gaseous CFBr3, name: tribromofluoromethane by PBE0-D3(BJ)//ωB97X-D3(BJ) (remark: not checked against measurements) -> IP_ad (cation rearranges during geometry optimization) 10.10 eV, EA_vert 0.51 eV, electron affinity (adiabatic) 1.47 eV, anion vertical electron detachment energy (VEDE) 2.91 eV